Compound & Space group & System & Theory & Calculated band gap E_g [eV] & observed \\
\hline
antifluorite Li₂S & - & - & RPBE & 4.46 & - \\
monoclinic SnGe₂N₄ & P2₁/m, monoclinic & - & DFT-LDA & 1.73 & - \\
tetragonal CdZn₂S₃ & I4̄m2, tetragonal & - & HSE06@PBE & 2.56 & - \\
anatase HfO₂ & I4₁/amd, tetragonal & - & LAK & 5.28 & HfO2 (phase not stated): band gap 5.8 eV (approximate value) \\
Al6As5P & P31m & - & SCAN & 2.10 & - \\
θ-Al₂O₃ & C2/m, monoclinic & (100) surface, 5.8 Å film & HSE06@PBE & 5.98 & bulk Al2O3 (θ, C2/m): band gap 7.4 eV \\
monoclinic AuLiTe₄ & P2/c, monoclinic & (010) surface, 4.4 Å film & DFT (PBE) & 0.90 & - \\
alpha-Bi₂Pd & C2/m, monoclinic & (010) surface, 8.7 Å film & DFT (r2SCAN) & 0.00 & bulk Bi2Pd (α, C2/m): band gap 0 eV (a metal, no gap) \\